DFT results

DD-PBE0 + transition-state theory with r2SCAN prefactors predicts that H interstitial in low-density amorphous InGaZnO₄ (5.24 g/cm³) (N = 168 atoms, sample 5) (remark: a learned potential made the glass; the activation energy is too high, to judge by measurements) has a lg(D / cm² s⁻¹) at 100 °C, Fermi level at E_C, with trapping at charge -1 of -18.9, a lg(D / cm² s⁻¹) at 200 °C, Fermi level at E_C, with trapping at charge -1 of -15.0, a lg(D / cm² s⁻¹) at 300 °C, Fermi level at E_C, with trapping at charge -1 of -12.5 and a lg(D / cm² s⁻¹) at 400 °C, Fermi level at E_C, with trapping at charge -1 of -10.7.

HSE06 (relaxed in HSE06) + transition-state theory with r2SCAN prefactors predicts that H_i in a-In-Ga-Zn-O (In:Ga:Zn = 10:1:1) (N = 177 atoms, sample 4) (remark: a learned potential made the glass; the activation energy is too high, to judge by measurements) has a defect diffusivity at 100 °C in charge state +1, as log10(D in cm²/s) of -20.5, a defect diffusivity at 200 °C in charge state +1, as log10(D in cm²/s) of -16.7, a defect diffusivity at 300 °C in charge state +1, as log10(D in cm²/s) of -14.2 and a defect diffusivity at 400 °C in charge state +1, as log10(D in cm²/s) of -12.5.

HSE06 on r2SCAN geometries predicts that an H atom (neighbours Ga at 1.72 Å (which has 4 O), Ga at 1.75 Å (4 O); nearest O at 2.48 and 2.54 Å) at an O vacancy holding one H (charge -1; as H on metal; the missing O was bonded to 1 In and 3 Ga; nearest metals Ga at 1.7 Å, Ga at 1.9 Å, Ga at 2.2 Å, In at 2.5 Å and Ga at 3.4 Å) in a-InGaO (In:Ga = 1:2) (remark: such values missed their lab check, which had only other elements; a learned potential made the glass; it may ionize in a larger cell; metals trap two of the electrons, and in HSE06 such forms are almost never as stable as charge +1) has a ²H quadrupole coupling C_Q (eQV_zz/h) of 0.086 MHz and an EFG asymmetry parameter η of 0.04.

r2SCAN molecular dynamics predicts that one impact of a neutral 25 eV Xe atom on bare Mo(110) (incident along the normal, on a line that passes 0.87 Å from Mo at the top and 0.84 Å from Mo 2.1 Å below the top, slab at 0 K) (remark: not checked against measurements; one trajectory, not a mean) has a number of broken bonds remaining in the slab of 0.00.

transition-state theory on HSE06-D3(BJ)//r2SCAN+rVV10 predicts that the reaction PH3(g) + Cl* → PH2* + HCl(g) (exchange with a surface group; the molecule's H atom bonds to the surface group's Cl atom, and the rest of the molecule stays on the surface) at a surface In atom at the trench's edge on otherwise clean InAs(001)-β2(2×4) (a neighbouring As bears H, 2.96 nm² cell) (remark: not checked against measurements; the products lie above the transition state; the saddle may be that of another motion) has a log10 of the reaction rate per free site in s⁻¹ from the gas at 1 Torr and 400 °C of -0.1, a log10 of the reaction rate per free site in s⁻¹ from the gas at 1 Torr and 550 °C of 0.5, a log10 of the reaction rate per free site in s⁻¹ from the gas at 1 Torr and 700 °C of 1.0, a log10 of the rate constant in s⁻¹ from the adsorbed state at 400 °C of 3.5, a log10 of the rate constant in s⁻¹ from the adsorbed state at 550 °C of 5.2 and a log10 of the rate constant in s⁻¹ from the adsorbed state at 700 °C of 6.4.

HSE06 ΔSCF on r2SCAN+rVV10 geometries predicts that a surface Ti atom (bonded to 6 O, and to O of the adsorbate; 1.4 Å below the adsorbate-free surface's top heavy atom) beside adsorbed atomic O on clean anatase-TiO₂(101) slab (surface coverage 0.86 nm⁻²) (remark: its calibration, in a metal, may not carry over; less sure for a transition metal in a compound) has a BE(Ti 2p3/2) relative to E_vac of the surface prior to adsorption (single-line experimental calibration) of 463.84 eV.

r²SCAN predicts that an In atom (bonded to 6 O; 2.68 Å from the defect) (the lower in coupling of 2 such) at interstitial H (charge +1; as a hydroxyl; nearest metals In at 2.6 Å, In at 2.7 Å, In at 2.7 Å, In at 3.0 Å and In at 3.1 Å) in a-In–Ga–Zn–O with cation ratio In:Ga:Zn = 4:1:1 (remark: such values missed their lab check, which had only other elements; a learned potential made the glass) has a ¹¹⁵In quadrupolar coupling constant C_Q of -199 MHz and an EFG asymmetry parameter η of 0.11.

PBE0-D3(BJ)/SMD//B3LYP-D4 with 12 explicit outer waters predicts that the reaction [MoO₂(C₂H₂O₄)(C₂O₄)(OH)]⁻ + C₂H₂O₄ ⇌ [MoO₂(C₂HO₄)(C₂H₂O₄)(C₂O₄)]⁻ + H₂O in aqueous solution (ligand, in any protonation state: oxalate) (remark: not checked against measurements, and ωB97M-V/SMD's mean absolute error on binding constants is 2.5 log units) has a logarithm of the equilibrium constant (log_10 K) at 25 °C of -3.7.

optB88-vdW//rev-vdW-DF2 gives the reaction Ru(chd)(CO)3* + O* → Ru(chd)(CO)2* + CO2* on Ru(10-15) precovered with 5.9 O per nm² (1.69 nm² cell, chd: 1,3-cyclohexadiene) (remark: the same calculation in rev-vdW-DF2 missed its lab check on clean surfaces' barriers; the barrier may be far too high, as the path may not begin at the reactant's lowest pose; the layer rearranges into a higher form than its reference, and a lower one may exist; the search may have missed a lower arrangement of the layer; the clean surface was searched harder than the layer; it binds differently on the clean surface; the clean surface's cell may differ in width; the clean surface's value is doubtful) a ΔE_a,app (covered − clean), with gas-phase reference states of 2.55 eV.

optB88-vdW//rev-vdW-DF2 gives the reaction SiH3Cl* → SiH2Cl* + H* on Si-terminated NbSi2(10-12) precovered with 5.2 I per nm² (1.53 nm² cell) (remark: the same calculation in rev-vdW-DF2 missed its lab check on clean surfaces' barriers; the saddle has no imaginary mode on a rigid slab; the layer rearranges into a higher form than its reference, and a lower one may exist; getting through the layer probably has a higher barrier; it binds differently on the clean surface) a ΔE_a,app (covered − clean), with gas-phase reference states of 0.55 eV.

r2SCAN+rVV10 gives the etch step CH3Cl(g) → CH3 (on 1 Sb) + Cl (on 1 Ga) (CH3Cl breaking its C-Cl bond) on clean GaSb(110) surface (periodic slab with a lateral area of 1.58 nm²) a change Δp in the outward component of the cell's electric dipole moment from the starting surface to the activated complex of 0.05 e Å and a change in outward dipole moment per cell from the initial surface to the adsorbed products of -0.11 e Å.

PBEsol on HSE06 geometries predicts that a pair made of Ca replacing Al and Zn replacing Al in 2H-aluminum nitride (charge +1, spin 3/2, about Cs symmetry, nucleus: Al with 4 N at 1.86 to 1.90 Å, 1.9 Å from the atom with the most spin, mean of 2 alike, the higher in isotropic coupling's size of 2 such) (remark: a state with opposed spins is lower; the ground state is unsure; the isotropic part lacks core polarization) has an isotropic hyperfine parameter a for ²⁷Al of -5.91 MHz and an axial part b of the aluminum-27 hyperfine interaction (A∥ = A_iso + 2b) of 0.17 MHz.

r2SCAN on r2SCAN+rVV10 geometries gives one Ne atom in TiSi₂O₆ (amorphous) (at one cell's bottleneck, in a ring of 1 Ti, 7 Si and 8 O atoms, centred 1.75 Å from the nearest atom of the undisturbed glass, closest contact Ne to O 2.46 Å) (remark: not checked against measurements; a learned potential made the glass) a bottleneck energy of the easiest permeation path through the glass, relative to the permeant in vacuum of 0.42 eV and an activation energy for diffusion, from the most stable site to the top of the easiest path through the glass of 0.48 eV.

PBEsol (partly with r2SCAN force constants) + T-matrix and Boltzmann transport gives H replacing C in 4H-silicon carbide (4H, C k site, -1 charge state, off-center H, free-carrier scattering neglected, defect concentration 1×10²⁰ cm⁻³) (remark: the same calculation in r2SCAN missed its lab check on dopants that give free carriers; from a small supercell, whose images affect the defect strongly; rough, as a distortion around the defect is nearly unstable) a mode-averaged phonon scattering rate at 2 THz due solely to defect-induced mass disorder of 0.012 ns⁻¹, a mode-averaged phonon scattering rate at 3 THz due solely to defect-induced mass disorder of 0.059 ns⁻¹, a mode-averaged phonon scattering rate at 4 THz due solely to defect-induced mass disorder of 0.18 ns⁻¹, a mode-averaged phonon scattering rate at 6 THz due solely to defect-induced mass disorder of 0.92 ns⁻¹, a mode-averaged phonon scattering rate at 8 THz due solely to defect-induced mass disorder of 3.4 ns⁻¹ and a mode-averaged phonon scattering rate at 12 THz due solely to defect-induced mass disorder of 5.7 ns⁻¹.

r²SCAN gives an O atom (bonded to 3 In and 1 Zn; 3.99 Å from the defect) at interstitial H (charge -1; as a hydroxyl; nearest metals Zn at 2.4 Å, In at 2.8 Å, In at 2.9 Å, In at 3.0 Å and In at 3.1 Å) in a-InZnO (In:Zn = 2:1) (remark: such values missed their lab check; a learned potential made the glass; metals trap two of the electrons, and in HSE06 such forms are almost never as stable as charge +1) a nuclear quadrupole coupling constant C_Q of ¹⁷O of 2.15 MHz and an EFG asymmetry parameter η of 0.12.

ωB97M-V//r2SCAN+rVV10 gives XeF₂ adsorbed on hydroxylated wurtzite ZnO(0001) with 5.6 bridging OH per nm² (coverage 0.92 × 10¹⁴ cm⁻², molecular state) (remark: not checked against measurements; the slab has an unscreened polarization field; at best metastable, as a reacted form is lower in r2SCAN+rVV10) a binding energy to the surface (negative if bound) of -0.43 eV.

r²SCAN predicts that B3-type GaN with cation-site occupancies of 25% Zn and 8.33% W (unstressed, disorder represented by a single Ga₃₂Zn₁₂W₄N₄₈ quasirandom cell) (remark: not checked against measurements) has a cell length a of 4.550 angstrom.

GGA-PBEsol predicts that the (111) facet (Ti termination) of TiN (titanium nitride) [No. 225] (unreconstructed surface) (remark: not checked against measurements) has a surface energy γ (chemical potentials midway between the pure elements' limits) of 3.88 J/m^2.

r2SCAN on r2SCAN+rVV10 geometries gives an unsupported 6-cation-layer ZrO₂ (101) slab cleaved from the tetragonal P42/nmc phase (clean film indexed on a 3.6 × 3.6 × 5.2 Å cell, 1 Sn_Zr per 45 Å² surface supercell, dopants at the slab centre) (remark: not checked against measurements) a solution energy (taking up rutile SnO2 and giving off monoclinic ZrO2) of 0.455 eV per Sn and an absolute difference in vacuum-level step between the doped and undoped films of 0.02 eV.

HSE06-D3(BJ)//r2SCAN+rVV10 with a ωB97M-V cluster correction gives the etch step (*N)Si(OH)3 + H2O(g) → *NH + Si(OH)4(g) (H2O breaking the last Si-N back bond; once the site has reacted with 2 H2O) on a-Si₃N₄ surface at coverages of 4.3 nm⁻² for NH₂ and 4.3 nm⁻² for NH (scission of the 1.75 Å bond at the Si with starting bonds Si-O 1.62, 1.64, 1.64 Å and Si-N 1.75 Å, in-plane cell area 1.16 nm²) (remark: not checked against measurements; one patch of a glass that a learned potential made; one site of one small amorphous model; the surface is metastable, as it has a lower form) an adsorption energy E_ads before reaction (negative = exothermic) of -0.56 eV.

RPBE at r2SCAN's lattice predicts that a pair made of Ta replacing Hf and H at an interstitial site in monoclinic hafnium oxide [No. 14] (charge -1, C1 symmetry, local vibrational mode: the highest of 3, mainly a stretch of Ta-H) has a mode frequency (harmonic) of 1713 cm-1.

optB88-vdW//rev-vdW-DF2 predicts that the reaction AlCpI2* → AlI2* + (Cp)* on Al-terminated Ni2Al3(10-11) (remark: the same calculation in rev-vdW-DF2 missed its lab check) has a transition-state energy relative to the gas-phase reactant of -2.29 eV.

r²SCAN gives an As-site vacancy in zinc-blende aluminum arsenide [No. 216] (total magnetic moment 1 μB for q = 0 and 0 μB for q = -1) (remark: one charge is never the lowest (negative U); such energies were too low in their lab check) a vertical photoluminescence energy for electron capture at charge 0 of 0.15 eV, a vertical optical ionization energy, electron to the conduction band, initial charge state -1 of 1.18 eV, a vertical photoluminescence energy for hole capture at charge -1 of 0.63 eV and a vertical optical ionization energy, hole to the valence band, initial charge state 0 of 1.66 eV.

LAK with a full core hole on r2SCAN geometries predicts that an O atom (neighbours Ga at 1.85 Å (which has 4 O), Zn at 2.04 Å (4 O), In at 2.07 Å (5 O); 1.38 Å from the defect) at an O vacancy (charge +2; the missing O was bonded to 2 In and 1 Ga; nearest metals Ga at 2.0 Å, In at 2.4 Å, In at 2.4 Å, Zn at 3.1 Å and Ga at 3.3 Å) in a-In–Ga–Zn–O with cation ratio In:Ga:Zn = 2:1:2 (1 eV line broadening, absolute energy scale set by the measured peak of ZnO) (remark: not checked against measurements; a learned potential made the glass) has an absolute height of the 1st of 4 peaks in the oxygen K-edge absorption spectrum of 0.84 Mb, a σ_peak (O K-edge, 2nd of 4 peaks) of 0.83 Mb, an O K-edge XANES peak cross-section (peak 3 of 4) of 0.48 Mb and an O K-edge absorption cross section at the 4th of 4 peaks of 0.57 Mb.